Within r2SCAN+SOC, Li at the Mg position (next to 2 Ir, 5 La, 4 Mg and 1 Rh) in Mg4La2IrRh in Amm2 (1 in every 12 substituted) (remark: doubtful: it includes the strain energy of another functional's geometry) is found to have a ΔE_sub of 0.44 eV. Pb2SnSSe2 in Imm2 was studied in GGA-PBEsol, where its arithmetic mean of the Voigt and Reuss shear moduli equals 30.89 GPa, its Young's modulus E in the Hill approximation equals 78.55 GPa, its Voigt-Reuss-Hill Poisson ratio ν_VRH equals 0.272, its polycrystalline longitudinal elastic wave velocity v_l equals 3.620 km s⁻¹, its polycrystalline shear wave velocity equals 2.027 km s⁻¹ and its Debye temperature (elastic) equals 225.0 K. Within GGA-PBEsol, K2BiSbS2Se2 in Cm is found to have an average distance between Bi and its 6 nearest neighbours of 2.884 Å and an average distance between Sb and its 6 nearest neighbours of 2.841 Å. Within vdW-DF2, a 2D sheet of Nb2WMo2S10 in Cm (number of layers: 1) (remark: doubtful: it includes the strain energy of another functional's geometry) is found to have a ΔH_f of -0.96 eV atom⁻¹.